interstitial H near the interface of amorphous HfO2 on monolayer WS2, 0.4 Å into the monolayer WS2 from interface 2, bonded to 1 O at charge +1, bonded to 1 Hf at charge -1 by HSE06+D3(BJ) (remark: one site in one model; one charge is only metastable; this method missed its lab check) → ε(+1/0) − E_VBM (monolayer WS2) 4.27 eV, transition level below conduction band of monolayer WS2 (+1/0) -2.20 eV, +1/0 CTL referenced to the VBM of amorphous HfO2 5.62 eV, conduction band minimum of amorphous HfO2 minus the (+1/0) charge transition level -0.07 eV, ε(+1/-1) − E_VBM (monolayer WS2) 2.60 eV, transition level below conduction band of monolayer WS2 (+1/-1) -0.53 eV